Crystal	Symmetry	Theory	Mass per unit volume [g/cm³]	Energy relative to the most stable decomposition products [meV/atom]	Cohesive energy per atom [eV/atom]	Fermi-level density of states [per eV per atom]
orthorhombic Ni2SiP	Pbca, No. 61	r2SCAN meta-GGA	5.96	23	4.80	0.35
cubic Ti4Ni2O	Fd-3m, No. 227	r2SCAN meta-GGA	6.01	-67	5.54	0.62